Calculated properties

Q: What does DFT-PBEsol give for the band of the Si-Br stretch of Br bonded to Si (mixed with the motion of the slab's own bonds; one mode per cell) at the reacting site before the step Br* + H* → HBr(g) (at the two atoms of one dimer (Si-Br and Si-H)) on otherwise bare Si(001)-2×1 (2.4 nm² surface cell) (remark: not checked against measurements; rough, from few k-points)?
A: The infrared intensity per cell, sum of the two in-plane polarizations is 41 km/mol.